DFT results

YbYAs (I4/mmm) / r²SCAN+rVV10 / V/N: 24 Å³ per atom
Ti2TaRu4Si (#123) / r2SCAN / V/N: 14 Å³ per atom